When CdZn3Mg4S8 (space group P1) is calculated with HSE06 hybrid DFT, the theoretical band gap is 3.58 eV.

When V8Co (space group I4/mmm) is calculated with HSE06 hybrid DFT (remark: doubtful: it includes the strain energy of another functional's geometry), the E_f is -0.03 eV per atom.

When Al3AgTi2 (space group P3m1) is calculated with r2SCAN meta-GGA, the near-Fermi-level density of states (DOS, window half-width ≈ 0.4 eV) is 0.635 states/eV per atom.

When a neutral S-on-Se antisite defect (site 2 of 2) in Pb7S3Se4 (space group C2/m) (simulation box of 42 atoms) is calculated with rSCAN, the theoretical widest DOS gap near the Fermi level EF is 0.661 eV and the theoretical HOMO-LUMO gap is 0.661 eV.